compound, space group, case, method, remark, result, experiment
orthorhombic perovskite NaSbO3, -, (100) facet, r2SCAN+rVV10, about 1.5 eV less on a face of like energy, χ (semilocal DFT) 4.88 eV; ionisation energy I at the semilocal level 7.08 eV, -
In2AsTe3, #71, -, r2SCAN+rVV10, -, density ρ 6.72 g/cc; formation energy with respect to competing phases 149 meV/atom; E_coh per atom 2.84 eV/atom; electronic DOS g(E_F) 0.48 per eV per atom, -
SrSn2P2, #166, -, r2SCAN+rVV10, -, cell volume per atom 26 A^3/atom, -
MnP-type RhAs, -, (210) facet, r2SCAN+rVV10, -, work function Φ 5.0 eV, -
BaMg3Ga2, #12, -, MS2, -, cell volume per atom 25 A^3/atom, -
La7BiTa8O8N16, #42, -, HSE06 hybrid DFT, -, density ρ 9.40 g/cc; formation energy with respect to competing phases 87 meV/atom, -
Nb3C2, R-3m, (0001) surface, r2SCAN meta-GGA, -, work function Φ 4.6 eV, -
RbInTe2, #140, -, HSE06 hybrid DFT, -, computed smallest valence-to-conduction band separation at the same k-point 2.17 eV, -
Hf2Ni21B6, Fm-3m, -, r2SCAN meta-GGA, -, density ρ 9.55 g/cc; formation energy with respect to competing phases -14 meV/atom; E_coh per atom 5.47 eV/atom; electronic DOS g(E_F) 0.65 per eV per atom, -
Hf14ZrMoO32, P1, (10-2) surface, r2SCAN meta-GGA, -, surface energy γ 1.6 J/m^2, -
MnFe3Al4, #123, (001) facet, r2SCAN meta-GGA, -, surface energy γ 2.2 J/m^2, -
NiAs-type MnSb, -, (11-23) facet, r2SCAN meta-GGA, -, surface energy γ 0.8 J/m^2, -
AlCrO3, #148, "neutral vacancy on the O sublattice (V_O), O-rich", r2SCAN meta-GGA, -, formation energy 6.0 eV, -
TiMo, #221, -, r2SCAN meta-GGA, -, density ρ 7.62 g/cc; formation energy with respect to competing phases 115 meV/atom; E_coh per atom 5.16 eV/atom; electronic DOS g(E_F) 1.81 per eV per atom, -
Sr3Al2O6, #166, -, HSE06 hybrid DFT, -, computed E_g 4.9 eV, Sr3Al2O6 (Pa-3): band gap 6.3 eV
NdAu2Ge2, #139, (103) facet, r2SCAN meta-GGA, -, surface energy γ 0.6 J/m^2, -
CuNbO3, C2/m, -, an optimally tuned hybrid (PBE-based), -, tuned short-range exact-exchange admixture 29.2 %; position variance ⟨r²⟩ − ⟨r⟩² of the tuning Wannier function 0.92 Å², -
DyAsTe, #62, -, r2SCAN meta-GGA, -, density ρ 8.01 g/cc; formation energy with respect to competing phases -25 meV/atom, -
ScZr15Si16, Cm, -, r2SCAN meta-GGA, -, net magnetization 0.0 μB/atom, -
In3Mo15Se19, #11, -, r2SCAN meta-GGA, -, enthalpy of formation -0.6 eV/atom, -
ordered Cd0.5Zn0.5S, #122, (110) facet, r2SCAN meta-GGA, -, surface energy γ 0.5 J/m^2, -
SrPd3In2, #191, (21-31) facet, r2SCAN meta-GGA, -, surface energy γ 1.1 J/m^2, -
Co3Al2B2, Cmmm, -, r2SCAN meta-GGA, -, bulk modulus B_0 206 GPa, -
CuAuS, #67, -, HSE06 hybrid DFT, -, computed E_g 2.6 eV, -
V5Sn, #65, -, DFT (PBEsol), -, bulk modulus B_0 182 GPa, -
ScInO3, R-3, -, HSE06 hybrid DFT, -, electron complexity factor (HSE06) 1; effective mass m* of electrons along the axis of smallest mass from the HSE06 hybrid functional 0.40 m0; HSE06 electron effective mass along the heaviest direction 0.49 m0; smallest HSE06-calculated vertical energy difference between the electron band and the next band near the CB edge 2.05 eV; assured electron Fermi-surface complexity factor N_v*K* at the HSE06 level 1; assured electron density-of-states effective mass (HSE06) 0.45 m0, -
Sr4Al6O13, #217, -, "the study of doping limits (r2SCAN, against HSE06's band edges)", -, n-type Fermi-level limit below E_C -0.86 eV, -
Ta3O6N, #8, -, HSE06 hybrid DFT, -, computed E_g 3.4 eV, -
TaTe4, #124, -, r2SCAN+rVV10, -, enthalpy of formation -0.3 eV/atom, -
Ca3GeSi2O9, #2, (001) facet, r2SCAN meta-GGA, -, surface energy γ 0.8 J/m^2, -
Na2Sn2Se3, #199, -, r2SCAN meta-GGA, -, cell volume per atom 27 A^3/atom, -
Ca2NF, #166, -, HSE06 hybrid DFT, -, computed smallest valence-to-conduction band separation at the same k-point 3.11 eV; density ρ 3.03 g/cc; formation energy with respect to competing phases -58 meV/atom, -